Crystal, Case, Method, Remark, ΔE‡ (from the adsorbed state) [eV]
bare TiN(100) slab, "reaction SiH3(NSi2H6) → SiH2(NSi2H6)* + H* at a full inhibitor layer of aniline (bound by aniline → C6H6N* + ½ H2; 4.5 per nm²), supercell area of 1.78 nm²", optB88-vdW//r²SCAN+rVV10, not checked against measurements; its electronic state is in doubt, 1.97
non-crystalline HfO2 with 6.7 surface OH groups per square nanometer, "reaction O-[C3H9Si]* + Hf(OiPr)4 → O-Hf(OiPr)3* + [C3H9Si]OiPr (Hf(OiPr)4 = tetraisopropoxohafnium) at a full inhibitor layer of (dimethylamino)trimethylsilane (bound by SiMe3(NMe2) + H* → SiC3H9* + C2H7N; 2.5 per nm²), supercell area of 1.19 nm²", rev-vdW-DF2//r²SCAN+rVV10, not checked against measurements; crowded by its periodic images; one patch of a glass that a learned potential made, 1.27